With r2SCAN, we obtain for orthorhombic TiVO4 in Pmmm a magnetic moment per atom of 0.17 μB/atom.
Calculations on rhombohedral Mg2HfGeO6 in R3 (ε_[0001] = +3.6%, uniaxial) with PET-MAD-S 1.6+D3(BJ) (machine-learned potential) yield a mean atomic volume of 10.7 A^3/atom.
With rev-vdW-DF2, we obtain for cubic Ti6PtIn in Pm-3 (at a pressure of 3 GPa) a mean atomic volume of 16.3 A^3/atom.
With PBEsol, we obtain for Ag2MgGeSe3Te in Cm a mean atomic volume of 26.6 A^3/atom.
Calculations on beta-TeO2 in Pbca (ε_[001] = -0.8%, uniaxial) with rev-vdW-DF2 yield an electron band mass of 0.49 m_0.
Calculations on trigonal NbMo2S3Se3 in P3m1 with r²SCAN+D3(BJ) yield a mean atomic volume of 19.5 A^3/atom.
With r2SCAN, we obtain for cubic K3SeF in Pm-3m (at the lattice parameters of K3TeF) an average nearest-neighbor distance ⟨d_NN⟩ of 2.846 angstrom and an average nearest-neighbor distance at the 12-coordinate Se site of 3.717 angstrom.
Calculations on tetragonal AgSe in I4/m (ε_[001] = +2.4%, uniaxial) with PET-OMAD-S (machine-learned potential) yield a mean atomic volume of 23.6 A^3/atom.